crystal, symmetry, case, functional, result
La4Au3Ag, Pm, "Hf substituting for La (site 4 of 4), 1 in 16", MACE-MPA-0 (machine-learned potential), ΔE_sub 1.3 eV
trigonal Hf4Se5Te3, "P3m1, No. 156", -, r2SCAN+D3(BJ), unit-cell edge length a 3.824 Å; lattice parameter c 25.73 Å
(10-10) hexagonal intermetallic CaNi2 surface, "P63/mmc, No. 194", 8.6-Å-thick slab, r2SCAN meta-GGA, "near-Fermi-level density of states (DOS, window half-width ≈ 0.2 eV) 1.208 states/eV per atom"
BeCdHgTe3, Cm, "(010) surface, 6.5 Å film", r2SCAN meta-GGA, computed minimum direct energy gap 1.757 eV